Calculated properties

Calculations on Al at the coincidence interface of Cu(111) with Ti-terminated TiN(111) (one solute atom per 0.66 nm², matched at 4:3 surface cells, rotated by 30°, TiN strained by -2.4% and -2.4%) with r2SCAN (remark: this method missed its lab check; an idealized interface, with no sites tried inside the TiN; the conductor would break within itself first) yield a Rice-Wang change in work of separation per solute atom, solute on the Cu fracture surface (negative if embrittling) of -0.01 eV and a solute-induced change in work of separation, with the solute on the Cu side after fracture of 0.00 J/m^2. With PBEsol, we obtain for F solute atom at a CSL interface of Ir(111) and Ti(0001) (one solute atom per 1.02 nm², matched at 16:13 surface cells, rotated by 13.9°, Ti strained by 2.7% and 2.7%) (remark: the same calculation in r2SCAN missed its lab check; an idealized interface, with no sites tried inside the Ti; the interface's composition is only metastable; a lower structure may exist; a lower, rearranged form isn't counted; the conductor would break within itself first) a Rice-Wang change in work of separation per solute atom, solute on the Ir fracture surface (negative if embrittling) of 1.17 eV. Calculations on P at the bcc Mo Σ9 (114)[1-10] symmetric tilt GB (one solute atom per 0.84 nm²) with PBEsol (remark: only its sign in r2SCAN was checked against measurements) yield a Rice-Wang strengthening energy per solute atom (positive = strengthening, negative = embrittling), solute in its most stable site on either fracture surface of -0.87 eV. Calculations on P substituting for Co at the Σ5 (310)[001] symmetric tilt grain boundary in fluorite CoSi2 (one solute atom per 0.89 nm²) with RPBE (remark: not checked against measurements; the host has moments that may be an artifact; the fracture surfaces are metastable) yield a Rice-Wang strengthening energy per solute atom (positive = strengthening, negative = embrittling), solute in its most stable site on either fracture surface of -2.16 eV. With r2SCAN, we obtain for interstitial N at the coincidence interface of B20 CoSi(001) with Ti(0001) (one solute atom per 1.15 nm², matched at 6:15 surface cells, rotated by 0°, Ti strained by 3.4% and -0.5%) (remark: this method missed its lab check; an idealized interface, with no sites tried inside the Ti; the partner has distorted; the host has moments that may be an artifact; the interface was relaxed in a higher electronic state; the conductor would break within itself first) a ΔW_sep per solute atom (Rice-Wang), solute on the CoSi fracture surface, negative for embrittlement of 2.53 eV and a ΔW_sep (solute on the CoSi fracture surface) of 0.35 J/m^2. Calculations on C substituting for Si at the Σ5 (210)[001] symmetric tilt grain boundary in fluorite NiSi2 (one solute atom per 1.30 nm²) with RPBE (remark: not checked against measurements; the cut leaves faces that lie above the crystal's plain ones) yield a Rice-Wang strengthening energy per solute atom (positive = strengthening, negative = embrittling), solute in its most stable site on either fracture surface of -0.14 eV. With PBEsol, we obtain for Cl substituting for Co at the coincidence interface of Si-terminated CoSi2(111) with N-terminated wurtzite AlN(000-1) (one solute atom per 1.10 nm², matched at 9:13 surface cells, rotated by 13.9°, AlN strained by 0.7% and 0.7%) (remark: the same calculation in r2SCAN missed its lab check; an idealized interface, with no sites tried inside the AlN; the conductor would break within itself first) a ΔW_sep per solute atom (Rice-Wang), solute on the CoSi2 fracture surface, negative for embrittlement of -2.24 eV. Calculations on Ta substituting for Al at the Σ3 (112)[1-10] symmetric tilt grain boundary in CsCl-type NiAl (one solute atom per 0.80 nm²) with RPBE (remark: not checked against measurements) yield a Rice-Wang strengthening energy per solute atom (positive = strengthening, negative = embrittling), solute in its most stable site on either fracture surface of -0.21 eV. Calculations on hydrogen segregated at the Cu(111)∥C-terminated 3C-SiC(-1-1-1) coincidence interface (one solute atom per 0.72 nm², matched at 13:9 surface cells, rotated by 13.9°, SiC strained by -1.4% and -1.4%) with RPBE (remark: the same calculation in r2SCAN missed its lab check; an idealized interface, with no sites tried inside the SiC; includes a transfer of charge that parted faces wouldn't have) yield a ΔW_sep per solute atom (Rice-Wang), solute on the SiC fracture surface, negative for embrittlement of -1.91 eV. Calculations on C at the Ir(111)/α-quartz SiO2(0001) coincidence interface with O-terminated SiO2 (one solute atom per 0.83 nm², matched at 13:4 surface cells, rotated by 13.9°, SiO2 strained by -0.4% and -0.4%) with RPBE (remark: the same calculation in r2SCAN missed its lab check; an idealized interface, with no sites tried inside the SiO2; the partner has distorted; a lower, rearranged form isn't counted; the fracture surfaces are metastable; the bare oxygen-rich face may have a lower form) yield a Rice-Wang change in work of separation per solute atom, solute on the Ir fracture surface (negative if embrittling) of 0.00 eV. With RPBE, we obtain for interstitial N at the coherent interface of C54 TiSi2(001) with O-terminated α-quartz SiO2(0001) (one solute atom per 0.59 nm², matched at 1:1 surface cells, rotated by 0.1°, SiO2 strained by -2.9% and -3.4%, with a the shortest axis and c the longest) (remark: the same calculation in r2SCAN missed its lab check; an idealized interface, with no sites tried inside the SiO2; the conductor would break within itself first; the fracture surfaces are metastable; the bare oxygen-rich face may have a lower form) a ΔW_sep per solute atom (Rice-Wang), solute on the TiSi2 fracture surface, negative for embrittlement of 0.11 eV. With PBEsol, we obtain for S substituting for Si at the coincidence interface of tetragonal MoSi2(110) with β-Si3N4(0001) (one solute atom per 0.53 nm², matched at 3:1 surface cells, rotated by 29.9°, Si3N4 strained by 3.1% and 2.8%) (remark: the same calculation in r2SCAN missed its lab check; an idealized interface, with no sites tried inside the Si3N4; the fracture surfaces are metastable) a ΔW_sep per solute atom (Rice-Wang), solute on the MoSi2 fracture surface, negative for embrittlement of 0.35 eV. Calculations on Cu at the coincidence interface of Rh(111) with Ta-terminated WC-type TaN(0001) (one solute atom per 1.00 nm², matched at 16:13 surface cells, rotated by 13.9°, TaN strained by 1.5% and 1.5%) with RPBE (remark: the same calculation in r2SCAN missed its lab check; an idealized interface, with no sites tried inside the TaN; the conductor would break within itself first) yield a ΔW_sep per solute atom (Rice-Wang), solute on the TaN fracture surface, negative for embrittlement of -0.49 eV. Calculations on the Mo(110)/BCC Ta(110) coincidence interface doped with Cu (one solute atom per 0.63 nm², matched at 9:8 surface cells, rotated by 19.5°, Ta strained by 1.1% and 1.1%) with RPBE (remark: the same calculation in r2SCAN missed its lab check; an idealized interface, with no sites tried inside the Ta; an atom of the conductor has entered the other material) yield a Rice-Wang change in work of separation per solute atom, solute on the Ta fracture surface (negative if embrittling) of -1.43 eV. Calculations on boron at the coincidence-lattice interface of molybdenum (110) with the titanium-terminated (111) face of TiN (one solute atom per 0.98 nm², matched at 14:13 surface cells, rotated by 0.8°, TiN strained by 0.2% and -2.7%) with PBEsol (remark: the same calculation in r2SCAN missed its lab check; an idealized interface, with no sites tried inside the TiN) yield a Rice-Wang change in work of separation per solute atom, solute on the Mo fracture surface (negative if embrittling) of 0.24 eV. With r2SCAN, we obtain for interstitial C at the coincidence interface of tetragonal WSi2(110) with Ta-terminated WC-type TaN(0001) (one solute atom per 0.71 nm², matched at 4:9 surface cells, rotated by 0.2°, TaN strained by 3.1% and 2.3%) (remark: this method missed its lab check; an idealized interface, with no sites tried inside the TaN; the host has moments that may be an artifact; the conductor would break within itself first) a ΔW_sep per solute atom (Rice-Wang), solute on the WSi2 fracture surface, negative for embrittlement of -0.19 eV and a ΔW_sep (solute on the WSi2 fracture surface) of -0.04 J/m^2. With PBEsol, we obtain for interstitial O at the coincidence interface of Si-terminated CoSi2(111) with Ru(0001) (one solute atom per 0.86 nm², matched at 7:13 surface cells, rotated by 5.2°, Ru strained by 2% and 2%) (remark: the same calculation in r2SCAN missed its lab check; an idealized interface, with no sites tried inside the Ru; the conductor would break within itself first) a ΔW_sep per solute atom (Rice-Wang), solute on the CoSi2 fracture surface, negative for embrittlement of -0.85 eV. With r2SCAN, we obtain for Si-site Cl at the coincidence heterointerface of CoSi2(111) (Si termination) with Ti(0001) (one solute atom per 0.86 nm², matched at 7:12 surface cells, rotated by 10.9°, Ti strained by -2.2% and -2.2%) (remark: this method missed its lab check; an idealized interface, with no sites tried inside the Ti; the partner has distorted; the fracture surfaces are metastable; the host has moments that may be an artifact; the interface was relaxed in a higher electronic state; the conductor would break within itself first) a Rice-Wang change in work of separation per solute atom, solute on the Ti fracture surface (negative if embrittling) of -2.72 eV and a solute-induced change in work of separation, with the solute on the Ti side after fracture of -0.51 J/m^2. Calculations on Sn at the coincidence interface of Cu(111) with Ta-terminated rock-salt TaN(111) (one solute atom per 0.72 nm², matched at 13:9 surface cells, rotated by 13.9°, TaN strained by -2.3% and -2.3%) with r2SCAN (remark: this method missed its lab check; an idealized interface, with no sites tried inside the TaN; the partner has distorted; the conductor would break within itself first) yield a Rice-Wang change in work of separation per solute atom, solute on the Cu fracture surface (negative if embrittling) of -1.19 eV and a solute-induced change in work of separation, with the solute on the Cu side after fracture of -0.26 J/m^2. Calculations on W at the coincidence interface of Ru(0001) with Si-terminated 3C-SiC(111) (one solute atom per 0.76 nm², matched at 4:3 surface cells, rotated by 30°, SiC strained by 1.4% and 1.4%) with r2SCAN (remark: this method missed its lab check; an idealized interface, with no sites tried inside the SiC) yield a Rice-Wang change in work of separation per solute atom, solute on the Ru fracture surface (negative if embrittling) of -0.04 eV and a solute-induced change in work of separation, with the solute on the Ru side after fracture of -0.01 J/m^2. With PBEsol, we obtain for O at the coincidence interface of Mo(110) with β-Si3N4(0001) (one solute atom per 1.05 nm², matched at 15:2 surface cells, rotated by 19.5°, Si3N4 strained by 3.6% and 1.5%) (remark: the same calculation in r2SCAN missed its lab check; an idealized interface, with no sites tried inside the Si3N4; the fracture surfaces are metastable; includes a transfer of charge that parted faces wouldn't have) a ΔW_sep per solute atom (Rice-Wang), solute on the Si3N4 fracture surface, negative for embrittlement of 1.98 eV. With PBEsol, we obtain for interstitial H at the coincidence interface of NiAl(110) with Si-terminated 3C-SiC(111) (one solute atom per 1.16 nm², matched at 10:14 surface cells, rotated by 10.9°, SiC strained by 1.4% and -0.6%) (remark: the same calculation in r2SCAN missed its lab check; an idealized interface, with no sites tried inside the SiC; includes a transfer of charge that parted faces wouldn't have) a ΔW_sep per solute atom (Rice-Wang), solute on the SiC fracture surface, negative for embrittlement of -1.52 eV. Calculations on fluorine solute at the Σ11[1-10](113) symmetrical tilt grain boundary in face-centered cubic rhodium (one solute atom per 0.84 nm²) with r2SCAN (remark: only its sign was checked against measurements) yield a Rice-Wang strengthening energy per solute atom (positive = strengthening, negative = embrittling), solute in its most stable site on either fracture surface of -3.44 eV and a change in work of separation per unit area (solute at its most stable site on either fracture surface) of -0.66 J/m^2. With RPBE, we obtain for substitutional Ag on Cu sites at the (101)[010] symmetric tilt grain boundary of θ-phase CuAl2 (one solute atom per 0.92 nm²) (remark: not checked against measurements; a lower structure of the clean boundary exists) a Rice-Wang strengthening energy per solute atom (positive = strengthening, negative = embrittling), solute in its most stable site on either fracture surface of -0.54 eV.